DFT results

1. Cl⁻ + HfCl₂(OAc)⁺ ion-pair channel of gas-phase HfCl₃(OAc) under electron impact: PBE0-D3(BJ)//ωB97X-D3(BJ) (remark: not checked against measurements) thermochemical reaction threshold ΔE(0 K) 7.93 eV